First-principles data

We ran r²SCAN-D4//ωB97X-D3(BJ) on SiH3N(CH3)2 + Si2Cl6 → SiH3SiCl3 + SiCl3N(CH3)2 (silylation, gas phase) (remark: not checked against measurements) and found that its activation enthalpy at 298 K relative to the separated reactants on the singlet surface is 117.3 kJ mol⁻¹.
We ran PW6B95-D3(BJ)//ωB97X-D3(BJ) on HfI4 + Si2Cl6 → Hf(SiCl3)I3 + SiCl3I (silylation, gas phase) (remark: not checked against measurements) and found that its activation enthalpy at 298 K relative to the separated reactants on the singlet surface is 146.3 kJ mol⁻¹.
When the gas-phase protolysis Mo(OH)2F4 + H2O → Mo(OH)3F3 + HF is calculated with PBE0-D3(BJ)//ωB97X-D3(BJ) (remark: the same calculation in ωB97M-V missed its lab check on activation energies), the activation enthalpy at 298 K relative to the separated reactants on the singlet surface is 43.4 kJ mol⁻¹.
When the gas-phase silylation Mo(N(CH3)2)4 + Si2H6 → Mo(N(CH3)2)3(SiH3) + SiH3N(CH3)2 is calculated with PW6B95-D3(BJ)//ωB97X-D3(BJ) (remark: not checked against measurements), the activation enthalpy at 298 K relative to the separated reactants on the singlet surface is 46.4 kJ mol⁻¹.
We ran ωB97M-V//ωB97X-D3(BJ) on the gas-phase silylation Sn(N(CH3)2)4 + Si2H6 → Sn(N(CH3)2)3(SiH3) + SiH3N(CH3)2 (remark: not checked against measurements) and found that its activation enthalpy at 298 K relative to the separated reactants on the singlet surface is 73.7 kJ mol⁻¹.
When the gas-phase abstraction Pt(CH3)2(cod) + NH2 → Pt(CH2)(CH3)(cod) + NH3 (cod: 1,5-cyclooctadiene) is calculated with r²SCAN-D4//ωB97X-D3(BJ) (remark: the same calculation in ωB97M-V missed its lab check on activation energies), the Δ‡H at 298 K (doublet PES, referenced to separated reactants) is -3.0 kJ mol⁻¹.
We ran r²SCAN-D4//ωB97X-D3(BJ) on the gas-phase ligand exchange WH2Cp2 + SiH2I2 → WHCp2I + SiH3I (remark: not checked against measurements; part of the path wasn't followed, so the barrier may be higher) and found that its activation enthalpy at 298 K relative to the separated reactants on the singlet surface is 101.8 kJ mol⁻¹.
We ran PBE0-D3(BJ)//ωB97X-D3(BJ) on the gas-phase ligand exchange RuH(O)F3 + SiH4 → RuH2(O)F2 + SiH3F (remark: not checked against measurements; a species has a lower, rearranged form) and found that its activation enthalpy at 298 K relative to the separated reactants on the singlet surface is 50.1 kJ mol⁻¹.
We ran PBE0-D3(BJ)//ωB97X-D3(BJ) on the ligand redistribution SiH3N(CH3)2(g) + SiF4(g) → SiH2FN(CH3)2(g) + SiHF3(g) (remark: not checked against measurements) and found that its activation enthalpy at 298 K relative to the separated reactants on the singlet surface is 123.9 kJ mol⁻¹.
When the protonolysis reaction NbI5 + (CH3)2NNH2 → Nb(CH3N(CH3)NH)I4 + HI in the gas phase is calculated with ωB97M-V//ωB97X-D3(BJ) (remark: this method missed its lab check on activation energies; part of the path wasn't followed, so the barrier may be higher), the activation enthalpy at 298 K relative to the separated reactants on the singlet surface is -10.9 kJ mol⁻¹.
When the gas-phase protolysis MoHCp(CO)3 + HCOOH → MoH(HCOO)(CO)3 + CpH is calculated with PBE0-D3(BJ)//ωB97X-D3(BJ) (remark: the same calculation in ωB97M-V missed its lab check on activation energies), the activation enthalpy at 298 K relative to the separated reactants on the singlet surface is 160.6 kJ mol⁻¹.
When the gas-phase protolysis MoHCp(CO)3 + N2H4 → Mo(NH2NH)Cp(CO)3 + H2 is calculated with r²SCAN-D4//ωB97X-D3(BJ) (remark: the same calculation in ωB97M-V missed its lab check on activation energies; part of the path wasn't followed, so the barrier may be higher), the activation enthalpy at 298 K relative to the separated reactants on the singlet surface is 213.4 kJ mol⁻¹.
We ran PW6B95-D3(BJ)//ωB97X-D3(BJ) on the gas-phase oxidative addition WCp2 + PH3 → WH(PH2)Cp2 (remark: the same calculation in ωB97M-V missed its lab check on activation energies; strong spin-orbit coupling is left out) and found that its enthalpy barrier at 298 K with respect to the free reactants on the triplet potential energy surface is 89.1 kJ mol⁻¹.
When the gas-phase reaction Ru(dmpd)2 + Si(OH)(NH2)3 → Ru(OSi(NH2)3)(dmpd) + Hdmpd (second reactant: a molecular model of a silanol on nitride; surface modeled: silicon nitride; Hdmpd: 2,4-dimethyl-1,3-pentadiene, dmpd: 2,4-dimethylpentadienyl) is calculated with PBE0-D3(BJ)//ωB97X-D3(BJ) (remark: not checked against measurements; the saddle lies below the separated products), the activation enthalpy at 298 K relative to the separated reactants on the singlet surface is 52.3 kJ mol⁻¹.
When the formation of Sn(CH2)(CH3)3 and HCl from Sn(CH3)4 and a free Cl atom via gas-phase abstraction is calculated with r²SCAN-D4//ωB97X-D3(BJ) (remark: the same calculation in ωB97M-V missed its lab check on activation energies; the saddle lies below the separated products), the Δ‡H at 298 K (doublet PES, referenced to separated reactants) is -49.5 kJ mol⁻¹.
When the gas-phase reaction TaH(CH3)2Cl2 + H2 → TaH2(CH3)Cl2 + CH4 is calculated with r²SCAN-D4//ωB97X-D3(BJ) (remark: the same calculation in ωB97M-V missed its lab check on activation energies), the activation enthalpy at 298 K relative to the separated reactants on the singlet surface is 84.3 kJ mol⁻¹.
When the gas-phase abstraction Mo(PhMe)2 + H → Mo(cyclo[C(CH2)CHCHCHCHCH])(PhMe) + H2 is calculated with r²SCAN-D4//ωB97X-D3(BJ) (remark: the same calculation in ωB97M-V missed its lab check on activation energies), the Δ‡H at 298 K (doublet PES, referenced to separated reactants) is -0.2 kJ mol⁻¹.
When the gas-phase reaction Ti(CH3O)3F + CH3OH → Ti(CH3O)4 + HF is calculated with PW6B95-D3(BJ)//ωB97X-D3(BJ) (remark: the same calculation in ωB97M-V missed its lab check on activation energies; the saddle lies below the separated products), the activation enthalpy at 298 K relative to the separated reactants on the singlet surface is 20.9 kJ mol⁻¹.
When Pt(CH2CHCH2)2 + SiHCl3 → PtH(CH2CHCH2)2(SiCl3) (gas phase, oxidative addition) is calculated with ωB97M-V//ωB97X-D3(BJ) (remark: this method missed its lab check on activation energies), the activation enthalpy at 298 K relative to the separated reactants on the singlet surface is 28.9 kJ mol⁻¹.
We ran r²SCAN-D4//ωB97X-D3(BJ) on the formation of Si(OCH2)(OCH3)3 and NH3 from Si(OCH3)4 and NH2 via gas-phase abstraction (remark: the same calculation in ωB97M-V missed its lab check on activation energies) and found that its Δ‡H at 298 K (doublet PES, referenced to separated reactants) is -0.5 kJ mol⁻¹.
When the gas-phase protolysis TaF5 + HBr → TaBrF4 + HF is calculated with CCSD(T)//ωB97X-D3(BJ) (remark: the same calculation in ωB97M-V missed its lab check on activation energies; the saddle lies below the separated products; its basis overbinds saddles with such heavy atoms, so the barrier is probably too low), the activation enthalpy at 298 K relative to the separated reactants on the singlet surface is 19.6 kJ mol⁻¹.
When the addition reaction WO2Cl2 + GeH4 → W(GeH3O)(OH)Cl2 in the gas phase is calculated with r²SCAN-D4//ωB97X-D3(BJ) (remark: not checked against measurements; strong spin-orbit coupling is left out), the activation enthalpy at 298 K relative to the separated reactants on the singlet surface is 195.6 kJ mol⁻¹.
We ran PW6B95-D3(BJ)//ωB97X-D3(BJ) (ωB97X-V for some structures) on Ru(C6H6) + PH3 → RuH(C6H6)(PH2) (gas phase, oxidative addition) (remark: the same calculation in ωB97M-V missed its lab check on activation energies) and found that its activation enthalpy at 298 K relative to the separated reactants on the singlet surface is -110.5 kJ mol⁻¹.
When Co(CH2CHCH2)(CO)2 + CH3OH → CoH(CH2CHCH2)(CH3O)(CO)2 (gas phase, oxidative addition) is calculated with PW6B95-D3(BJ)//ωB97X-D3(BJ) (remark: the same calculation in ωB97M-V missed its lab check on activation energies), the activation enthalpy at 298 K relative to the separated reactants on the singlet surface is 139.4 kJ mol⁻¹.
We ran CCSD(T)//ωB97X-D3(BJ) on MoBr4 + H2O → MoH(OH)Br4 (gas phase, oxidative addition) (remark: the same calculation in ωB97M-V missed its lab check on activation energies; a lower saddle may exist; its basis overbinds saddles with such heavy atoms, so the barrier is probably too low) and found that its activation enthalpy at 298 K relative to the separated reactants on the singlet surface is 190.5 kJ mol⁻¹.
We ran PBE0-D3(BJ)//ωB97X-D3(BJ) on the Rh(Me-amd)(CO)2 + N2H4 → Rh(Me-amd)(NH2)2(CO)2 oxidative addition in the gas phase (Me-amd: N,N'-dimethylacetamidinate) (remark: the same calculation in ωB97M-V missed its lab check on activation energies; spin-contaminated) and found that its activation enthalpy at 298 K relative to the separated reactants on the singlet surface is 197.3 kJ mol⁻¹.
We ran PW6B95-D3(BJ)//ωB97X-D3(BJ) on the protonolysis reaction HfI4 + HN(CH3)2 → Hf(N(CH3)2)I3 + HI in the gas phase (remark: the same calculation in ωB97M-V missed its lab check on activation energies) and found that its activation enthalpy at 298 K relative to the separated reactants on the singlet surface is 48.1 kJ mol⁻¹.
When the gas-phase ligand exchange WH2Cp2 + SiH3N(CH3)2 → WH(N(CH3)2)Cp2 + SiH4 is calculated with PBE0-D3(BJ)//ωB97X-D3(BJ) (remark: not checked against measurements; part of the path wasn't followed, so the barrier may be higher), the activation enthalpy at 298 K relative to the separated reactants on the singlet surface is 224.5 kJ mol⁻¹.
We ran PW6B95-D3(BJ)//ωB97X-D3(BJ) on the ligand redistribution Ti(CH3)Cl3(g) + BCl3(g) → TiCl4(g) + BCl2CH3(g) (remark: not checked against measurements) and found that its activation enthalpy at 298 K relative to the separated reactants on the singlet surface is 63.2 kJ mol⁻¹.
We ran PBE0-D3(BJ)//ωB97X-D3(BJ) on the gas-phase reaction RuOF4 + H2O2 → RuO(OOH)F3 + HF (remark: the same calculation in ωB97M-V missed its lab check on activation energies) and found that its activation enthalpy at 298 K relative to the separated reactants on the singlet surface is -3.2 kJ mol⁻¹.
We ran PBE0-D3(BJ)//ωB97X-D3(BJ) on the formation of Ti(CH2)Cl3 and HCl from Ti(CH3)Cl3 and a free Cl atom via gas-phase abstraction (remark: the same calculation in ωB97M-V missed its lab check on activation energies; the saddle lies below the separated products) and found that its Δ‡H at 298 K (doublet PES, referenced to separated reactants) is -22.3 kJ mol⁻¹.
When the gas-phase addition MoO2Br2 + H2S → MoO(OH)(SH)Br2 is calculated with PW6B95-D3(BJ)//ωB97X-D3(BJ) (remark: not checked against measurements), the activation enthalpy at 298 K relative to the separated reactants on the singlet surface is 81.7 kJ mol⁻¹.